Y3InO6 (R-3, no. 148) / BSE on r2SCAN / linear dichroism of the O K edge 1.04 Mb / depth of the O K edge's first peak under the conduction band by the Bethe-Salpeter equation 0.0 eV
NbPtGe (Pnma, no. 62) / DFT (r2SCAN) / shear modulus 57 GPa / Young's modulus 157 GPa